Calculated properties

formula  symmetry  system  method  remark  result
R-stacked bilayer WS$_2$ sliding from the AbA BcB to the AbA CaC configuration  -  under a vertical pressure of 4 GPa, sites lettered from the bottom, anions in capitals  rev-vdW-DF2  not checked against measurements; sensitive to the choice of valence shells  E$_{barrier}$ for interlayer sliding 38.14 meV per unit cell; sliding energy barrier per unit area 4.382 meV/Å²; theoretical shear strength for interlayer slip 1202 MPa
low quartz (SiO$_2$)  -  C substitutional on O (C$_{O}$), in its lowest form at each charge  DD-r2SCAN  not checked against measurements  relaxation volume in charge state 0 11.9 Å³
wurtzite BeO  -  F substitutional on O (F$_{O}$), charge +1, no free-carrier scattering, 1e20 defects/cm³, 300 K, relaxation-time approximation  r2SCAN + T-matrix and Boltzmann transport  this method missed its lab check on dopants that give free carriers; the defect's scattering is probably a little low  frequency up to which the spectral thermal conductivity integrates to 50% of κ$_{lat}$ 9.4 THz; phonon mean free path at 50% cumulative thermal conductivity 61 nm
hydroxyl-covered monoclinic HfO$_2$(001) with 7.6 bridged OH groups per nm²  -  band of the antisymmetric Hf-O stretch of O bonded to three Hf (mixed with the bend of OH bonded to three Hf; skeletal bend at Hf bonded to three Cl and three O; the 2nd highest in wavenumber of 3 such; one mode per cell) at the reacting site after the step O-H* + HfCl4 → O-HfCl3* + HCl, 1.1 nm² cell  DFT (PBEsol)  the product may have lower forms  d$_{avg}$ of the bonds involved in the stretching mode 2.048 angstrom
Ru(0001), with a quarter layer of O in hcp hollows (2×2)  -  C atom (in C6H18N3Sn; bonded to 3 H and N; C-N 1.47 Å; one of 5 alike) of reacted Sn(NMe2)4 (split into C6H18N3Sn (on Ru) and C2H6N (on Ru)), coverage 0.99 per nm²  PBEsol ΔSCF on r2SCAN+rVV10 geometries  its lab check passed, but had no case like this; other products may be lower  C 1s core-level binding energy relative to E$_F$ (calibrated against one experimental peak) 284.89 eV
a single Ir adatom on Ir(111) with Co in a quarter of its top layer  -  -  r2SCAN+rVV10  not checked against measurements; the program warned about an electronic state; the added element's arrangement is assumed  lowest-barrier direction's hop activation energy 0.347 eV
tetragonal (P42/nmc) HfO2 with Mg on 3.12% of the cation sites and compensating vacancies on 1.56% of the O sites  -  clamped to the polar phase's (001) plane at -3% biaxial strain, in its own lowest orientation, one quasi-random Hf31MgO63 cell  DFT-LDA  the same calculation in r2SCAN+rVV10 missed its lab check; the tetragonal cell is distorted, and is tetragonal only on average  relative energy with respect to the ferroelectric Pca2_1 film 11.7 meV per formula unit
bare CoSi2(111), ending in a Si-Co-Si trilayer  -  surface Co atom (bonded to 7 Si, and to Si of the adsorbate; 0.6 Å below the adsorbate-free surface's top heavy atom) beside intact adsorbed Si(OEt)4, coverage 0.91 per nm²  PBEsol ΔSCF on r2SCAN+rVV10 geometries  its lab check passed, but had no case like this; its calibration, in a metal, may not carry over  Co 2p3/2 core-level binding energy relative to E$_F$ (calibrated against one experimental peak) 778.88 eV
the reaction Co(acac)3* → Co(acac)2* + acac* on Al/Co-terminated CoAl(110)  -  acac: acetylacetonate  rev-vdW-DF2  this method missed its lab check; DFT didn't follow the whole path  energy barrier for the surface reaction from the adsorbed initial state 0.36 eV; energy of the activated complex relative to the reactant in the gas phase -1.89 eV
gaseous Nb(NtBu)(OH)3⁻  -  doublet, anion of: (tert-butylimido)trihydroxoniobium  ωB97X-D3(BJ)  -  Nb–N distance 1.798 angstrom; minimum Nb–O distance between central atom and ligand 1.984 angstrom; longest Nb(center)–O(ligand) distance 2.044 angstrom; smallest nitrogen–niobium–oxygen angle 112 deg; largest N–Nb–O bond angle 116 deg; smallest angle between two Nb–O bonds at the same Nb atom 81 deg
MnP-type NiSi with Ti substituted on Ni sites at the (011) twin boundary  -  substituting on the most open Ni site, one solute atom per 0.66 nm²  r2SCAN meta-GGA  not checked against measurements  segregation energy relative to a substitutional site in bulk NiSi (negative = favorable segregation) -0.38 eV
bare Cu(111) slab  -  reaction HfCp(NMe2)3 → Hf(C5H5)(NMe2)2* + NMe2* (HfCp(NMe2)3 = (cyclopentadienyl)tris(dimethylamido)hafnium) at a full inhibitor layer of 1-hexyne (bound by BuCCH → C6H9* + ½ H2; 6.1 per nm²), 1.48 nm² cell, gas at 10 Pa  transition-state theory on r2SCAN+rVV10  not checked against measurements; a surface atom is drawn up, over an unknown barrier; from a constrained structure, not a true saddle; its electronic state is in doubt; the final products' energy is unknown; with estimated vibrations  log10 of the net turnover frequency in s⁻¹ at 150 °C, neglecting competing reactions -54.0; log10 of the net turnover frequency in s⁻¹ at 250 °C, neglecting competing reactions -44.8; log10 of the net turnover frequency in s⁻¹ at 350 °C, neglecting competing reactions -38.5
SH on Te's site in free-standing monolayer 2H-MoTe2  -  -  rev-vdW-DF2  not checked against measurements  formation energy when neutral (from α-S, H2 gas and solid Te) -0.14 eV
Nb + Xe system (two neutral atoms in free space)  -  lowest electronic state found, head-on collision, by centre-of-mass energy  scalar-relativistic r2SCAN  not checked against measurements  closest-approach distance at 1 eV 2.389 angstrom; closest-approach distance at 3 eV 2.171 angstrom; closest-approach distance at 10 eV 1.886 angstrom; closest-approach distance at 30 eV 1.597 angstrom; closest-approach distance at 100 eV 1.271 angstrom; closest-approach distance at 300 eV 0.979 angstrom
Ba-substituted perovskite SrTiO$_3$ (1 Ba on Sr sites per 4 formula units)  -  (001) film at -3% biaxial strain, space group Cmm2, pseudocubic axes a ≤ b  DFT-LDA  the same calculation in PBEsol on the r2SCAN+rVV10 structure missed its lab check; for one orientation of the dopants  ε$_∞$,aa 6.31; ε$_∞$ (E ∥ b) 6.24; high-frequency dielectric constant along c 5.57
ferroelectric orthorhombic ZrO$_2$  -  Nb substitutional on Zr (Nb$_{Zr}$)  r2SCAN with HSE06 band edges  such peaks were too low in GaN; this method missed its lab check on levels  luminescence band maximum for radiative capture of a hole by the defect with charge 0 3.22 eV
substitutional N on the O site in amorphous In-Ga-O (In:Ga = 3:1)  -  at an O site originally bonded to Ga at 1.93 Å, In at 2.14 Å, In at 2.16 Å, In at 2.27 Å  DD-PBE0  a learned potential made the glass; not checked against measurements, and a related check on crystals missed; a single hole may be bound too weakly; one site in one model  correlation energy U -0.87 eV
aqueous [Ga(C2H7NO)(C2H8NO)(OH)(H2O)2]³⁺  -  octahedral, singlet, ligand bound by 2 alcohol OH and 1 amine N, protonated at amine N and coordinated alcohol O ×2; ligand, in any protonation state: ethanolamine  ωB97M-V/SMD//B3LYP-D4 with no outer waters  -  Ga-N(amine) bond order (Wiberg) 0.46; Wiberg bond order from Ga to the ligand's alcohol OH 0.34; Ga–OH Wiberg bond index 0.64; smallest Wiberg bond order among the Ga–OH2 bonds 0.35; largest Ga–water Wiberg bond order 0.37
amorphous In-Ga-Zn-O (In:Ga:Zn = 5:1:3)  -  O atom (bonded to 2 In and 2 Zn; 3.21 Å from the defect) (the higher in coupling of 2 such) at an O vacancy holding one H (charge +1; as H on metal; the missing O was bonded to 3 In and 1 Zn; nearest metals Zn at 1.8 Å, In at 2.2 Å, In at 2.3 Å, In at 2.5 Å and In at 3.6 Å)  LAK on r2SCAN geometries  such values missed their lab check; a learned potential made the glass  C_Q(¹⁷O) 3.33 MHz
OH⁻ formation from InCl(OH)$_2$ by gas-phase DEA with loss of neutral InCl(OH)  -  -  B2GP-PLYP-D3(BJ)//ωB97X-D3(BJ)  not checked against measurements  reaction threshold energy from thermochemistry at 0 K 1.73 eV
clean GaN(000-1)-2×2 with Ga adatoms  -  reaction N2H4(g) → NH2* + NH2* (dissociative adsorption; NH2 goes to the N rest atom and NH2 to the Ga adatom) at an adatom and the nearest rest atom (bare Ga and bare N), 1.05 nm² cell  HSE06-D3(BJ)//r2SCAN+rVV10  r2SCAN+rVV10 missed its lab check on barriers  activation barrier relative to the adsorbed state 1.57 eV; saddle-point energy relative to the separated reactants -0.33 eV; activation energy for the back reaction 2.73 eV
undoped tetragonal HfO$_2$ (P42/nmc) with charge-uncompensated vacancies on 6.25% of O sites  -  stress-free, Hf32O60 cell  r2SCAN+rVV10  the tetragonal cell is distorted, and is tetragonal only on average  effective coordination number of Hf 6.2; average bond length l$_{av}$ of Hf 2.130 angstrom; effective coordination number of O 3.3; average bond length l$_{av}$ of O 2.130 angstrom
Sr3Sn5  Cmcm  r2SCAN structure, axes b < a < c  HSE06 + Boltzmann transport with a constant mean free path  not checked against measurements  orbital MR (B ⊥ I, Bλ = 100 T nm, three-axis average) 3.3 %; orbital MR (B ⊥ I, Bλ = 1000 T nm, three-axis average) 86 %; longitudinal orbital MR (three-axis average, field × mean free path = 100 T nm) 1.8 %; longitudinal orbital MR (three-axis average, field × mean free path = 1000 T nm) 33 %
oxygen vacancy in amorphous mixed Ga–Zn oxide, metal ratio Ga:Zn = 2:1  -  168-atom sample no. 8, Fermi level at the conduction band minimum, against ½O2  HISS  a learned potential made the glass; not checked against measurements; corrected for the glass's own relaxation  formation energy of the most favorable site in the +2 charge state 4.66 eV
Zn in place of one Mo atom 1.1 Å below the Si-terminated tetragonal MoSi2(112) surface  -  Zn relaxes off the site  rev-vdW-DF2  metastable, as a structure with a displaced host atom lies lower  height of Zn relative to the top atomic plane of the clean surface 0.44 angstrom; Zn displacement from the ideal lattice site 1.61 angstrom; Zn–Si NN distance 2.44 angstrom; partial charge on Zn from Bader analysis 0.21 e; maximum host-atom displacement 0.84 angstrom
reaction Ni(CO)4* → Ni(CO)3* + CO* on Al/Ni-terminated NiAl(110) precovered with 5.3 CH3 per nm²  -  0.94 nm² cell  harmonic transition-state theory on rev-vdW-DF2  this method missed its lab check on clean surfaces' barriers; counts from the reactant's rearranged layer; the top may be too high, as its layer is in a higher form than the reactant's; any barrier to entering the layer is left out; may be too fast, as any rise to the separated fragments isn't counted  log10(reaction probability per collision from the gas) at 300 °C, site blocking by the layer ignored -3.2
F-43m InP containing 3.1×10²⁰ cm⁻³ of Si_P defects (1.56% of P sites)  -  periodic array of neutral dopants, at the undoped r2SCAN+rVV10 lattice, no spin-orbit coupling  r2SCAN meta-GGA  not checked against measurements  number of free holes per dopant atom 1
InGaZnO$_4$ with an amorphous structure  -  O atom (bonded to 1 In, 1 Ga and 2 Zn; 2.92 Å from the defect) at an O vacancy holding one H (charge -1; as H on metal; the missing O was bonded to 2 In, 1 Ga and 1 Zn; nearest metals In at 1.6 Å, In at 2.0 Å, Zn at 2.2 Å, Ga at 3.3 Å and Ga at 3.4 Å)  r2SCAN meta-GGA  such values missed their lab check; a learned potential made the glass; metals trap two of the electrons, and in HSE06 such forms are almost never as stable as charge +1  C_Q(¹⁷O) 2.07 MHz; quadrupolar asymmetry 0.53
otherwise bare In$_2$O$_3$(111) slab in the bixbyite structure carrying 5.1 adsorbed HBr per nm²  -  1.78 nm² cell  r2SCAN+rVV10  a rebuilt layer, which a real surface needn't reach; from a provisional projection  avg. ICOHP(In–O) before modification (intact back bonds, lifted surface In bound to 3 added Br) -4.16 eV; mean ICOHP after surface treatment for the intact indium–oxygen back bonds of a lifted surface In attached to 3 added Br -4.06 eV
elementary step SiCl$_2$I* → SiClI* + Cl* on the Ni-terminated (100) surface of δ-Ni$_2$Si (axes b < a < c)  -  -  harmonic transition-state theory on RPBE//rev-vdW-DF2  a bond is so stretched that an adsorbate may be little more than its pieces  200 °C forward rate constant, log10(k/s⁻¹) 10.1; 300 °C forward rate constant, log10(k/s⁻¹) 10.6; 400 °C forward rate constant, log10(k/s⁻¹) 10.9
polar Pca2₁ phase of ZrO$_2$ with 6.25 cat.% Ce  -  (001) film at -3% biaxial strain, one quasi-random Zr30Ce2O64 cell  HSE06 on r2SCAN+rVV10 geometries  not checked against measurements  calculated electronic band gap (counting any defect levels) 4.2 eV
amorphous Ga-Zn oxide (Ga:Zn = 1:1)  -  H atom (neighbours Zn at 1.76 Å (which has 4 O); nearest O at 2.22 and 2.44 Å) with the most spin in its sphere at interstitial H (charge 0; as H on metal; nearest metals Zn at 1.8 Å, Ga at 2.6 Å, Ga at 2.7 Å, Ga at 2.8 Å and Ga at 2.9 Å)  r2SCAN meta-GGA  a learned potential made the glass; this form is never the stable one in HSE06  isotropic ¹H HFCC 1079 MHz; ¹H HFCC (smallest-magnitude principal component) 1074 MHz; principal ¹H hyperfine coupling constant of intermediate magnitude 1080 MHz; largest-magnitude eigenvalue of the ¹H hyperfine matrix 1083 MHz